r²SCAN+rVV10 run on free-standing HfO2 slab (parent phase: polar orthorhombic Pca21, orientation: (010), cation layers: 4), polar axis c, in-plane lattice relaxed, with areas as cut, bare (remark: not checked against measurements) finished: out-of-plane distance between metal-ion layers 1 and 2, numbered from each free surface and averaged over the two = 2.236 Å, out-of-plane distance between metal-ion layers 2 and 3, numbered from each free surface and averaged over the two = 2.694 Å